{"compound": "cubic magnesia (MgO)", "space_group": "Fm-3m", "system": "(111)[-1-12] shear loading, all other σij = 0", "method": "r²SCAN", "remark": "this method missed its lab check; in r2SCAN an instability sets in before the peak", "theoretical strength in shear τth (first local maximum of the Cauchy stress) [GPa]": 17.1, "ideal-strength-to-shear-modulus ratio": 0.138}
{"compound": "monoclinic HfO2", "space_group": "P21/c", "system": "As on Hf's site, charge 0, spin 1/2, about C1 symmetry, nucleus: O with 1 As at 1.81 Å and 2 Hf at 2.12 to 2.14 Å, 1.81 Å from the atom with the most spin", "method": "HSE", "remark": "this charge is never the stable one", "oxygen-17 hyperfine interaction tensor eigenvalue closest to zero [MHz]": 3.58, "¹⁷O principal hyperfine coupling constant (middle by magnitude) [MHz]": 4.03, "¹⁷O principal hyperfine coupling constant (largest in magnitude) [MHz]": -24.7, "core-polarization contribution to the ¹⁷O isotropic hyperfine coupling constant [MHz]": 7.45}